Calculated properties

Task: estimate the rVV10 result for LaHBrI (space group R3m).
Answer: hole mass (harmonic mean over directions) 1.394 m_e, shear modulus (Hill average) 15.33 GPa, Young's modulus (Hill average) 38.60 GPa, elastic constant C11 74.22 GPa and elastic constant C12 18.99 GPa

Task: estimate the DFT-PBEsol result for FrBr2 (space group C2/m, #12).
Answer: hole mass (harmonic mean over directions) 0.909 m_e, shear modulus (Hill average) 4.32 GPa, Young's modulus (Hill average) 10.90 GPa, Poisson's ratio (Hill average) 0.262 and longitudinal speed of sound in a polycrystal 1.682 km/s

Task: estimate the mBEEF result for Na5InO4 (space group P2/m, #10) (remark: doubtful).
Answer: hole mass (harmonic mean over directions) 3.737 m_e

Q: What does DFT (r2SCAN) give for Al6P3AsSb2 (space group P3m1, #156)?
A: The hole mass (harmonic mean over directions) is 0.303 m_e.

Task: estimate the DFT (LDA) result for AgAuICl (space group Cm, #8).
Answer: hole mass (harmonic mean over directions) 1.361 m_e

Q: What does vdW-DF2 give for Sc4In3N7 (space group R-3m, #166)?
A: The hole mass (harmonic mean over directions) is 0.442 m_e.

Q: What does DFT-PBEsol give for Cs2ZnCl2Br2 (space group I4/mmm, #139) (remark: doubtful)?
A: The hole mass (harmonic mean over directions) is 2.383 m_e.

Task: estimate the DFT (r2SCAN) result for LiZn2InSe4 (space group I-42m, #121).
Answer: hole mass (harmonic mean over directions) 0.373 m_e